- HoTaO4 (space group No. 15), O vacancy defect (VO), Wyckoff site 8f, x = 0.24, y = 0.47, z = 0.21: r2SCAN with HSE06 band edges FWHM at 300 K of the luminescence from hole capture by a centre of charge +1 0.71 eV
- Pb0.745Sr0.255S (space group Fm-3m), random alloy: r2SCAN+rVV10 E_mix 2.7 meV/atom, regular-solution coefficient of the mixing energy 0.029 eV per shared site, crystal density 6.53 g/cm³, departure of the cell volume from Vegard's law (positive if larger) 0.3 %
- Ba6SrZr(BO3)6 (space group R-3), N on O's site, site 18f at 0.04 0.15 0.38, in the growth that favours it most: r2SCAN with HSE06 band edges defect formation energy with E_F halfway between the VBM and CBM 1.57 eV
- Na3SmBr6 (space group R-3), interstitial H: DD-RSH-CAM (remark: 4f levels left out) (+1/−1) transition level above the valence band 4.41 eV, (+1/−1) transition level below the conduction band 3.01 eV